Task: estimate the DFT (r2SCAN) result for an O atom (bonded to 2 Ga and 1 Zn; 3.51 Å from the defect) at interstitial H (charge +1; as a hydroxyl; nearest metals Ga at 2.4 Å, Zn at 2.6 Å, Ga at 2.7 Å, Ga at 3.3 Å and In at 3.4 Å) in amorphous oxide with a metal composition of In:Ga:Zn = 1:2:1 (remark: not checked against measurements; a learned potential made the glass; without the cell's charged background, about 0.2 eV higher per unit of positive charge; with the core hole its sign may differ).
Answer: O 1s XPS binding energy shift (initial-state approximation) referenced to the mean of all O sites in the defect-free film 0.20 eV and O 1s BE shift (initial state only, same atom, defective minus pristine) 0.04 eV

Task: estimate the hybrid DFT (HSE06) result for lanthanum substituting for hafnium in ferroelectric orthorhombic HfO2 (charge +2, spin 3/2, about C1 symmetry, nucleus: O with 2 Hf at 2.01 to 2.12 Å, 1 O at 2.29 Å and 1 La at 2.48 Å, 2.29 Å from the atom with the most spin) (remark: a lower, rearranged state exists; the ground state is unsure; the defect's images may have set the spin's place; the electron may be partly the host's own).
Answer: principal component of A(¹⁷O) with the smallest absolute value 3.68 MHz, oxygen-17 hyperfine interaction tensor eigenvalue with the middle absolute value 4.35 MHz, ¹⁷O A-tensor eigenvalue of largest magnitude -53.7 MHz and A_iso^core(¹⁷O) 16.6 MHz

Q: What does HSE06 on r2SCAN geometries give for a Ga atom (bonded to 5 O; 3.57 Å from the defect) at an O vacancy (charge +2; the missing O was bonded to 3 Ga; nearest metals Ga at 1.6 Å, Ga at 2.5 Å, Ga at 2.7 Å, Ga at 3.2 Å and Ga at 3.3 Å) in Ga2O3 (amorphous) (remark: such values missed their lab check; a learned potential made the glass)?
A: The ⁷¹Ga QCC (C_Q) is 25.1 MHz.

Task: estimate the rev-vdW-DF2 result for Zr(CH3CH(CH2)CH3)Br3 adsorbed on Al-terminated D023-ZrAl3(110).
Answer: Zr–H bond length in the adsorbate 2.21 angstrom and max. C-C bond length (adsorbate) 1.55 angstrom